Calculated properties

Crystal & Space group & Case & Method & Result \\
\hline
C21 Sc17 Ta4 Ti4 & P-1 & - & r2SCAN & cell volume per atom 13.3 Å^3/atom \\
LiNbO2 & P63/mmc & - & r2SCAN & calculated direct gap E$_{g}$^dir 1.84 eV \\
Cu4 Li2 Rb6 S3 Te3 & Amm2 & - & r2SCAN & ΔH$_{f}$ -0.89 eV atom⁻¹ \\
Ga1 In3 Nb4 Pt4 & I-42m & - & r²SCAN+rVV10 & density 11.09 g/cm3; energy above the convex hull of competing phases 42 meV/atom; cohesion energy 5.78 eV atom⁻¹ \\
Cu1 Na2 O8 V2 & P2$_{1}$ & - & r²SCAN+U & B$_{0}$ 35 GPa \\
LaB3O6 & C2/c & (100) surface & r2SCAN & surface energy 0.50 J m⁻² \\
Sb1 Te1 Ti1 (011) & Immm & - & r2SCAN & electron work function 4.89 eV \\
Na7AsS2 & I4/mmm & - & HSE06+D3 & cell volume per atom 21.0 Å^3/atom \\